Computed values

At the r2SCAN+rVV10 level, glassy Al25Y15O60 (at.%) (remark: a learned potential made the glass; this method failed its lab check; its conductivities tend to be low) shows an Allen-Feldman thermal conductivity at 600 K of 1.20 W m-1 K-1.